[r2SCAN ΔSCF on r2SCAN+rVV10 geometries] fluorinated m-HfO2(001) with 7.6 bridging F/nm², surface Hf atom (bonded to 4 O and 2 F, and to Br of the adsorbate; 1.1 Å below the adsorbate-free surface's top heavy atom) beside intact adsorbed HBr, surface coverage 0.95 nm⁻² (remark: its lab check passed, but had no case like this; one of several forms of this termination; the surface is metastable, as it has a lower form; its calibration, in a metal, may not carry over; at best metastable, as a reacted form is lower; less sure for a transition metal in a compound): Hf 4f7/2 BE (vs. E_vac of the adsorbate-free surface, one-point calibration to experiment) = 22.76 eV